* monoclinic Cd2 S3 Se1 Sn2 [Cm], on the lattice of Sn2Pb2S3Se: DFT-HSE06 calculated smallest direct gap 1.343 eV
* trigonal Al4 Ga4 Se7 Te1 [P3m1], +2% uniaxial strain along [11-20]: HSE06+D3(BJ) calculated band gap 1.09 eV